Simulation summary

When the (110) surface of MnAu2Al [Fm-3m] (9.0 Å film) is calculated with DFT (PBE), the average distance from each atom to its closest neighbor is 2.758 angstrom, the slab thickness d between the centres of the outermost atoms is 6.928 angstrom and the separation of the closest pair of atoms is 2.744 angstrom.

We ran r2SCAN meta-GGA on chalcopyrite cadmium tin phosphide [I-42d] and found that its heat of formation is -0.2 eV/atom. When it is measured, the formation enthalpy is -0.233 eV/atom.

We ran r2SCAN meta-GGA on Au2HgSiTe4 [I-42m] and found that its atomic volume is 31 Å^3/atom.

When a neutral C interstitial in IrPtSi2 [P21/m] (32-atom cell) is calculated with DFT (PBE), the largest displacement magnitude among host-lattice atoms is 0.759 angstrom.

When a (001) slab of rock-salt magnesium selenide [Fm-3m] (d_slab = 16.3 Å) is calculated with rSCAN, the calculated Eg (direct) is 2.708 eV. In the lab, bulk MgSe (zincblende, F-43m) shows a band gap of 4.0 eV.

We ran DFT (PBE) on a neutral C interstitial in rock-salt scandium monosulfide (cell size N_atoms = 32) and found that its electronic density of states near the Fermi level (within about 0.4 eV) is 0.487 states/eV per atom.

We ran DFT (PBE) on a (11-20) slab of SnSiGe₂ [P3m1] (8.3-Å-thick slab passivated with hydrogen) and found that its E_vac − E_CBM is 3.5 eV.

We ran HSE06@PBE on yttrium oxyiodide [P4/nmm] and found that its calculated electronic band gap is 4.5 eV.